First-principles data

| crystal | space group | system | functional | result | measured |
|---|---|---|---|---|---|
| Ba₂SrP₂O₈ | No. 166 | - | evGW0@PBEsol | calculated smallest direct gap 8.266 eV | - |
| RbRhS2 | R-3m | - | r2SCANh | calculated smallest direct gap 2.219 eV | - |
| LaLuO₃ | No. 156 | - | HSE06@PBE | calculated smallest direct gap 6.300 eV | LaLuO3 (perovskite, Pnma): optical gap = 5.6 eV |
| 21R-SiC | R3m | - | PBEsol | calculated smallest direct gap 2.836 eV | SiC (3C, F-43m): smallest direct gap = 6.0 eV (298 K) |
| PbHfSiO5 | C2/c | +1.5% biaxial strain in the (100) plane | LDA | calculated smallest direct gap 3.557 eV | - |
| YClAt2 | R3m | - | r2SCAN+D3(BJ) | calculated smallest direct gap 2.224 eV | - |
| CsNa₂TaSe₃O | No. 8 | under 2 GPa | HSE06 | calculated smallest direct gap 3.567 eV; hole mass (harmonic mean over directions) 1.044 m_e | - |
| Ag₆AsPS₆ | No. 146 | under 1.5 GPa | optB88-vdW | calculated smallest direct gap 1.645 eV | - |
| Cs₂SnPbSe₆ | No. 1 | (001)-plane biaxial strain: +2% | MN15 | calculated smallest direct gap 2.646 eV | - |
| NaZrPO5 | C2/c | - | HSE06 | calculated smallest direct gap 5.913 eV | - |
| Cs3Tl2GaO6 | C2/m | +0.75% biaxial strain in the (010) plane | HSE06 | calculated smallest direct gap 2.542 eV; energy relative to the unstrained cell 0.557 meV/atom; mean in-plane stress, positive in tension 0.842 GPa | - |
| Rb2KNaCu2Sb2 | Pm | on the lattice of Rb2KNaCu2As2 | PBEsol0 | calculated smallest direct gap 2.567 eV | - |
| AgGa₂PSe₂ | No. 119 | - | WC | calculated smallest direct gap 0.150 eV | - |
| Ga₄Al₂P₃As₃ | No. 6 | uniaxially strained by +2.4% along [100] | HSE06@PBE | calculated smallest direct gap 1.896 eV | - |
| H₆SeSBr₂ | No. 160 | (0001)-plane biaxial strain: +1% | sX-LDA | calculated smallest direct gap 5.095 eV | - |
| Mg₂SeS | No. 115 | uniaxially strained by -1% along [100] | LDA | calculated smallest direct gap 2.565 eV | - |